We ran rev-vdW-DF2 on the copper (111) surface with adsorbed CH3O (0.9 nm² surface supercell) and found that its work function (5.5 per nm²) is 3.54 eV, its mean Bader charge per adsorbate (5.5 per nm²) is -0.59 e, its work function (6.7 per nm²) is 3.48 eV, its mean Bader charge per adsorbate (6.7 per nm²) is -0.59 e, its work function (7.8 per nm²) is 3.56 eV and its mean Bader charge per adsorbate (7.8 per nm²) is -0.59 e. We ran rev-vdW-DF2 on an adlayer of AlF on Al/Ir-terminated IrAl(110) (1.02 nm² cell) (remark: the surface itself rearranges) and found that its work function (13.7 per nm²) is 4.52 eV. When coherently strained Pt on Ir(100) (1 ML) is calculated with r2SCAN+rVV10, the work function is 5.63 eV, the shortest distance from the first layer to substrate Ir is 2.71 Å, the Bader charge per atom of the first layer is -0.14 e, the magnitude of the top layer's Hirshfeld spin moment per atom is 0.00 μB and the top layer's d-band centre relative to the Fermi level is -2.69 eV. When a freestanding (110) thin film (t = 1.4 nm) of elemental tantalum (space group Im-3m, #229) (6 ML thick) is calculated with RPBE on rescaled r2SCAN geometries (remark: this method missed its lab check on elements' work functions), the work function is 4.58 eV.